First-principles data

[rev-vdW-DF2] Sn3Ge2C (space group P3m1), -1.2% biaxial strain in the (0001) plane: volume per atom = 23 A^3/atom